Calculated properties

## CoRuSi2 (P21), (001) facet, slab thickness = 9.1 Å
DFT-PBEsol results
electronic density of states near the Fermi level (within about 0.2 eV): 0.482 states/eV per atom
largest atomic spin magnetic moment: 0.000 Bohr magnetons

## Sn4Cu3Au (P-3m1), (10-10) facet, slab thickness = 3.7 Å
DFT-PBE results
electronic density of states near the Fermi level (within about 0.2 eV): 0.527 states/eV per atom

## MoFe2B4 (Immm), (001) surface, 12.5 Å film
DFT-r2SCAN results
electronic density of states near the Fermi level (within about 0.2 eV): 0.355 states/eV per atom
spin polarization ratio near the Fermi energy: -40.46 %
largest atomic spin magnetic moment: 1.982 Bohr magnetons

## AuNi2Ir (Pmmm), (110) facet, slab thickness = 4.3 Å
DFT-PBEsol results
electronic density of states near the Fermi level (within about 0.2 eV): 1.482 states/eV per atom
spin polarization ratio near the Fermi energy: -22.67 %
largest atomic spin magnetic moment: 0.809 Bohr magnetons

## tetragonal WSi2 (I4/mmm), (001) surface, 11.7 Å film
DFT (LDA) results
electronic density of states near the Fermi level (within about 0.2 eV): 0.494 states/eV per atom

## hcp silver, (0001) facet, slab thickness = 11.8 Å
DFT (LDA) results
electronic density of states near the Fermi level (within about 0.2 eV): 0.293 states/eV per atom

## FeNi (P4mm), (110) facet, slab thickness = 7.1 Å
RPBE results
electronic density of states near the Fermi level (within about 0.2 eV): 1.070 states/eV per atom
spin polarization ratio near the Fermi energy: -61.88 %
largest atomic spin magnetic moment: 3.097 Bohr magnetons

## GaRuZrMg (F-43m), (110) facet, slab thickness = 6.8 Å
DFT-PBE results
electronic density of states near the Fermi level (within about 0.2 eV): 0.746 states/eV per atom

## In2AuSb2 (P2/c), (001) facet, slab thickness = 5.7 Å
DFT-r2SCAN results
electronic density of states near the Fermi level (within about 0.2 eV): 0.391 states/eV per atom

## PtMg2Si, (10-10)-oriented film, slab thickness of about 7 Å, surface indexed in the ordered cell
DFT (LDA) results
electronic density of states near the Fermi level (within about 0.2 eV): 0.450 states/eV per atom

## Nb2AsP (Imm2)
optB88-vdW results
remark: doubtful
electronic density of states near the Fermi level (within about 0.2 eV): 0.179 states/eV per atom
average Fermi velocity: 3.116 10⁵ m/s

## TiHfN2 (P4/mmm), (110) facet, slab thickness = 4.3 Å
DFT (LDA) results
electronic density of states near the Fermi level (within about 0.2 eV): 0.518 states/eV per atom

## CoNiCu (C2/m)
DFT-PBE results
electronic density of states near the Fermi level (within about 0.2 eV): 0.928 states/eV per atom
spin polarization ratio near the Fermi energy: -64.86 %
largest atomic spin magnetic moment: 1.646 Bohr magnetons

## Zr2SiGe (P21/m)
rev-vdW-DF2 results
electronic density of states near the Fermi level (within about 0.2 eV): 0.261 states/eV per atom

## Sn4P3 (R-3m), (10-11) surface, 6.9 Å film
DFT-PBE results
remark: doubtful
electronic density of states near the Fermi level (within about 0.2 eV): 0.290 states/eV per atom

## Ag3Pd (I4/mmm), (100) facet, slab thickness = 8.2 Å
DFT (LDA) results
electronic density of states near the Fermi level (within about 0.2 eV): 0.293 states/eV per atom

## Ta2BP, (11-20)-oriented film, slab thickness of about 8 Å, surface indexed in the ordered cell
WC results
electronic density of states near the Fermi level (within about 0.2 eV): 0.558 states/eV per atom

## MoNb (Pm-3m)
DFT-PBE results
electronic density of states near the Fermi level (within about 0.2 eV): 0.589 states/eV per atom
average Fermi velocity: 8.328 10⁵ m/s

## MnFe (P4/mmm), (110) surface, 10.3 Å film
DFT (LDA) results
remark: doubtful
electronic density of states near the Fermi level (within about 0.2 eV): 1.664 states/eV per atom

## Pt2GeSi (P4mm), (110) facet, slab thickness = 4.9 Å
DFT-PBEsol results
electronic density of states near the Fermi level (within about 0.2 eV): 0.177 states/eV per atom

## C54-titanium disilicide, (010) facet, slab thickness = 6.1 Å
DFT-PBEsol results
electronic density of states near the Fermi level (within about 0.2 eV): 0.611 states/eV per atom

## SnSiO4, (010) film, about 10 Å thick ({110} on the underlying tetragonal axes), with S for the outermost O
r2SCAN+D3(BJ)-ATM results
electronic density of states near the Fermi level (within about 0.2 eV): 0.079 states/eV per atom

## body-centered cubic molybdenum, (111) facet, slab thickness = 5.4 Å
BLYP results
electronic density of states near the Fermi level (within about 0.2 eV): 1.380 states/eV per atom

## FeB-type hafnium monosilicide, (100) facet, slab thickness = 13.6 Å
DFT-r2SCAN results
electronic density of states near the Fermi level (within about 0.2 eV): 0.437 states/eV per atom

## Rh (Fm-3m)
DFT-r2SCAN results
electronic density of states near the Fermi level (within about 0.2 eV): 1.205 states/eV per atom
average Fermi velocity: 6.539 10⁵ m/s

## Zr3CN (R-3)
DFT (LDA) results
electronic density of states near the Fermi level (within about 0.2 eV): 0.731 states/eV per atom

## Ni3S2, (10-11) film, about 12 Å thick, with Ga for the outermost Ni
revPBE results
electronic density of states near the Fermi level (within about 0.2 eV): 0.461 states/eV per atom

## CrTiC2 (R-3m), (11-20) facet, slab thickness = 5.9 Å
RPBE results
remark: doubtful
electronic density of states near the Fermi level (within about 0.2 eV): 0.578 states/eV per atom

## In2Pt3 (P63/mmc), (0001) facet, slab thickness = 13.7 Å
DFT-r2SCAN results
remark: doubtful
electronic density of states near the Fermi level (within about 0.2 eV): 0.369 states/eV per atom

## Ni2CuSn (Ama2), (100) surface, 8.5 Å film
DFT-PBEsol results
electronic density of states near the Fermi level (within about 0.2 eV): 0.671 states/eV per atom

## CoFeB2 (Pmn21)
DFT-PBE results
electronic density of states near the Fermi level (within about 0.2 eV): 0.614 states/eV per atom
spin polarization ratio near the Fermi energy: -68.25 %
largest atomic spin magnetic moment: 1.147 Bohr magnetons

## Co2BeSi (Fm-3m), (110) facet, slab thickness = 7.5 Å
AM05 results
electronic density of states near the Fermi level (within about 0.2 eV): 0.623 states/eV per atom